DFT results

Compound & Symmetry & Method & Magnetization M [Bohr magnetons per atom] \\
\hline
BeV2N4 & I-42d & r2SCAN & 0.00 \\
Cs2O & Pnnm & PBE & 0.00 \\
NbAs2 & C2/m & PBE & 0.00 \\
LiZnP & P63mc & r2SCAN+rVV10 & 0.00 \\
MgZrN2 & R-3m & HSE06 & 0.00 \\
CoPt3O4 & C2/c & r2SCAN+U & 0.00 \\
NaSi2BO6 & I-4 & r2SCAN & 0.00 \\
LuInTe2 & R-3m & r2SCAN+rVV10 & 0.00 \\
SrWN3 & P1 & r2SCAN & 0.00 \\
ZrV2H4 & I41/a & r2SCAN & 0.00 \\
ZrSiTe & P4/nmm & optB86b-vdW & 0.00 \\
La4O4(O2)F2 & Cmm2 & r2SCAN & 0.00 \\
Fe2OF4 & P2/m & PBE+U & 0.00 \\
Ta8HgSe & P4mm & r2SCAN+rVV10 & 0.00 \\
(NO2)BiF6 & Cmmm & r2SCAN+rVV10 & 0.00 \\
AgO & Pm-3m & PBE & 0.00 \\
SrCr2O4 & Fd-3m & r2SCAN & 0.86 \\
CsYW2O8 & Pccm & HSE06 & 0.00 \\
LiCl·6H2O & C2 & r2SCAN+D3 & 0.00 \\
pyrochlore Lu2Hf2O7 & Fd-3m & r2SCAN & 0.00 \\
perovskite RbVF3 & - & HSE06 & 0.00 \\
orthorhombic Cu2GeSe3 & Imm2 & r2SCAN+rVV10 & 0.00 \\
RhVO4 & P-421m & r2SCAN & 0.00 \\
CrF2 & Pbca & r2SCANh & 1.33 \\
Na4HgAs2 & P63/mmc & r2SCAN+rVV10 & 0.00 \\
Hg3GaAsSCl4 & P63mc & r2SCAN+rVV10 & 0.00 \\
MgCr7Rh2 & P4/mmm & r2SCAN & 0.00 \\
α-Na2PtO3 & - & r2SCAN & 0.00 \\
Mn2CrO6 & P1 & r2SCAN+U & 0.56 \\
rock salt NaF & - & r2SCAN & 0.00 \\
ZrMnGe & Pnma & r2SCAN & 0.00 \\
ZnSbO2Cl & P21/m & HSE06+D3 & 0.00 \\